formula; case; theory; remark; result
aluminum nitride (AlN); silver substitutional on aluminum, charge -1, spin 1/2, about C3v symmetry, nucleus: N with 3 Al at 1.81 to 1.84 Å and 1 Ag at 2.18 Å, 3.49 Å from the atom with the most spin, mean of 3 alike; HSE; -; "¹⁴N isotropic hyperfine coupling constant 3.12 MHz; ¹⁴N anisotropic hyperfine constant b (A∥ = a + 2b) 3.51 MHz; ¹⁴N quadrupole coupling constant e²qQ/h 1.02 MHz; EFG asymmetry (V_xx − V_yy)/V_zz 0.40; spin density integrated over the atom's Voronoi cell 0.065 electrons; s-projected spin magnetization within the atom's PAW sphere 0.002 electrons"
interstitial H near the orthorhombic HfO₂(100)/amorphous SiO₂ interface; 4.0 Å into the orthorhombic HfO2 from interface 2, bonded to 1 O at charge +1, bonded to 3 Hf at charge -1; HSE; "one site in one model; a metastable level; the H stays a proton, with its electrons on the stack's own atoms; this method missed its lab check"; "ε(+1/0) − E_VBM (orthorhombic HfO₂) 5.22 eV; ε(+1/0) below the CBM of orthorhombic HfO₂ 0.81 eV; thermodynamic transition level ε(+1/0) relative to the valence band maximum of amorphous SiO₂ 5.62 eV; energy from the +1/0 transition level up to the amorphous SiO₂ CBM 1.85 eV; ε(0/-1) − E_VBM (orthorhombic HfO₂) 2.76 eV; ε(0/-1) below the CBM of orthorhombic HfO₂ 3.27 eV"